Computed values

* AgBiCl₄, nanosheet, +4% uniaxial strain along the shortest lattice vector, other dimensions fixed: HSE06@PBE theoretical band gap 2.94 eV
* hexagonal Ru₂P₃ (space group P6₃/mmc, No. 194): DFT-PBEsol DOS near E_F (about ±0.2 eV) 0.624 states/eV per atom
* trigonal diantimony trisulfide (space group P-3m1, No. 164): GW (G0W0 from PBE) theoretical minimum direct energy gap 0.561 eV; vs experiment: Sb2S3 (Pnma): smallest direct gap = 1.72 eV (single crystal, direct, optical absorption)
* monoclinic ordered Sn₀.₅Ge₀.₅Sb₂Te₄ (space group Cm, No. 8), +2% axial strain along [001] at fixed cross-section: PBEsol0 (remark: doubtful: the step to a band edge, which was taken from another method's bands, may not hold here) theoretical minimum direct energy gap 1.270 eV
* monoclinic BiSbTe₃ (space group C2/m, No. 12): DFT-HSE06 theoretical band gap 0.48 eV
* trigonal Ti₂NbAlC₂ (space group P3m1, No. 156), at 12 GPa: DFT-PBE mean atomic volume 12.3 Å^3/atom
* copper monoxide, nanosheet, using the SnO cell parameters: DFT-PBE DOS near E_F (about ±0.4 eV) 0.468 states/eV per atom
* monoclinic Ge₃C₂ (space group Cm, No. 8): GFN1-xTB (tight binding) (remark: doubtful: it relaxed to a cell whose proportions differ from the given one's by over 8%) DOS near E_F (about ±0.2 eV) 0.144 states/eV per atom